Formula	Space group	Functional	Result
TiTaPd2 intermetallic	P4/mmm, tetragonal	r2SCAN	d ln M/d ln V 1.11; inverse volume compressibility 192 GPa
C17H13NO2	P2_1, monoclinic	HSE06	theoretical Eg^dir 2.79 eV; theoretical band gap including spin-orbit coupling 2.76 eV